crystal, symmetry, system, method, result, observed
orthorhombic In2 O5 Sn1, #62, -, "the study of doping limits (r2SCAN, against HSE06's band edges)", "lowest Fermi level attainable by p-type doping, referenced to the VBM 2.16 eV; E_CBM − E_pin for n-type doping -1.07 eV", -
orthorhombic Cd1 Hg2 Se1 Te2, #36, -, QSGW, calculated energy band gap 0.56 eV, -
paramontroseite vanadium dioxide, #62, -, r2SCAN, mass density 4.35 g cm⁻³; E_compound − E_competing phases 68 meV/atom; cohesive energy 6.02 eV atom⁻¹; Fermi-level density of states 0.41 per eV per atom, "density = 4 g/cm³ (paramontroseite, orthorhombic); VO2 (monoclinic, P21/c): cohesive energy = 5.9241 eV per atom (0 K)"
orthorhombic La5 O7 S6 V3, #59, -, r2SCAN, elongation ratio of the Wulff shape 1.288; ECS flatness 1.02; fractional area of the dominant set of symmetry-equivalent faces on the Wulff polyhedron 25 %; area-averaged γ of the equilibrium crystal shape (ECS) 0.81 J m-2; E_f of a 5 nm nanoparticle -2.691 eV atom⁻¹; equilibrium crystal shape (ECS) sphericity Ψ 0.94, -
tetragonal Ca1 Ni2 Si3, #139, -, r2SCAN, enthalpy of formation -0.51 eV atom⁻¹, -
orthorhombic C3 Hf2 Nb1, #62, -, r2SCAN, atomic volume 12.0 A^3/atom, -
tetragonal Bi2 Ca1 Zn1(100), #139, -, r2SCAN, specific surface energy 0.48 J m-2, -
cubic pyrochlore scandium pyrogermanate, -, -, r2SCAN, r2SCAN electronic dielectric constant 4.40, -
Ge8TeSe7, P-1, -, r2SCAN+D4, exfoliation energy 25.8 meV/Å^2, -
tetragonal N1 Nb2 Zr1, #129, V_{N}[0] defect, r2SCAN, vacancy-induced change in total magnetic moment 0.00 Bohr magnetons, -
tetragonal As1 Bi1 Ga2, #122, face: (0 0 1), "r2SCAN+rVV10, with faces that a learned potential relaxed and DFT didn't", formation energy of a 5 nm nanoparticle from MLIP-relaxed slabs (no DFT relaxation) -0.045 eV atom⁻¹, -
monoclinic Ni3 Te2, #11, -, r2SCAN, compression modulus 78 GPa, -
tetragonal B2 Fe3(201), #127, -, RPBE, ΔE_H (RPBE) -0.30 eV; CH₃ adsorption energy (RPBE) 0.45 eV; RPBE ΔΔE_ads (H − CH₃) -0.74 eV, -
double perovskite La₂MgHfO₆, -, -, "r2SCAN+U ΔSCF, scaled to measurement", est. first 4f-to-5d transition energy of Ce(III) in absorption 3.99 eV, -
monoclinic Al2 As4 Ca3(10-1), #15, -, r2SCAN, ionization potential 4.26 eV, -
rhombohedral magnesium hafnate(0001), #148, -, the study of adsorption in HSE06+D4 (starting from r2SCAN's structures), F adsorption energy (HSE06+D4) 2.055 eV, -